According to EAM (force field), TaW in Fd-3m has a volume of 17 Å3/atom.
According to r2SCAN meta-GGA, Sr2RhGa in R3m, no. 160 has a volume of 33 Å3/atom.